At the HSE06 on r2SCAN geometries level, a Ga atom (bonded to 4 O; 3.05 Å from the defect) at interstitial H (charge +1; as a hydroxyl; nearest metals In at 2.6 Å, In at 2.6 Å, In at 3.0 Å, Ga at 3.0 Å and Zn at 3.3 Å) in low-density a-InGaZnO4 model with ρ = 4.75 g·cm⁻³ (remark: such values missed their lab check; a learned potential made the glass) shows a ⁷¹Ga quadrupole coupling constant (C_Q) of 17.5 MHz.